1. TaW2MoS8 [P3m1]: GFN1-xTB (tight binding) (remark: doubtful: it relaxed to a cell whose proportions differ from the given one's by over 8%) volume 17.1 Å³ per atom
2. 15R-zinc sulphide [R3m], pressurized to 6 GPa: DFT-PBEsol static dielectric constant 8.3; vs experimental value: ZnS (phase not stated) at ambient pressure: static permittivity 8.32 (298 K, component 11, clamped, at 10 kHz)
3. Ir2GaSb [P-6m2]: PET-MAD-S 1.6 (machine-learned potential) elastic constant C44 102.8 GPa
4. Ga5P2As3 [Imm2], uniaxial [010] strain of -2%: PET-OMAD-S (machine-learned potential) energy relative to the unstrained cell 2.983 meV/atom, uniaxial stress, positive in tension -2.227 GPa
5. AgAuO [P4/mmm]: DFT-PBEsol calculated band gap 0.00 eV
6. GeSi2N4 [P21/m], -2% biaxial strain in the (001) plane: GFN1-xTB (tight binding) volume 11.6 Å³ per atom
7. Lu2Si2O7 [Fd-3m], -0.5% uniaxial strain along [110]: MACE-MPA-0 (machine-learned potential) energy relative to the unstrained cell 0.223 meV/atom, uniaxial stress, positive in tension -1.456 GPa
8. GeSi2C2Sn [Imm2], uniaxial [010] strain of +0.5%: DFT (r2SCAN) density of states within about 0.2 eV of the Fermi level 0.236 states/eV per atom
9. In2Al3P3As2 [R3m], +1.6% (0001) biaxial strain: SCAN hole mass (harmonic mean over directions) 0.262 m_e
10. WMo3S5Se3 [Pm], applied [010]–[001] shear of +6.75%: GW (G₀W₀@PBE) calculated band gap 1.10 eV
11. 4H-silicon carbide, uniaxial [0001] strain of -2%: DFT-PBEsol static dielectric constant 10.5; vs experimental value: unstrained SiC (4H, P63mc): static permittivity 9.7 (300 K)
12. hafnium germanate [Pmn2_1]: MACE-MPA-0 (machine-learned potential) formation energy -2.64 eV per atom
13. GaSb3N4 [P-43m]: DFT (LDA) density of states within about 0.2 eV of the Fermi level 0.502 states/eV per atom
14. YCr2CdO6 [Pm]: PBE+U formation energy -2.47 eV per atom
15. MnFe2 [P-3m1], -4.5% biaxial strain in the (0001) plane, other dimensions held: MEAM (force field) (remark: without LO-TO splitting) highest zone-center phonon 260 cm⁻¹
16. rock-salt silver chloride [Fm-3m], applied [001]–[110] shear of +3%: GFN1-xTB (tight binding) energy relative to the unstrained cell 0.155 meV/atom, shear stress 0.079 GPa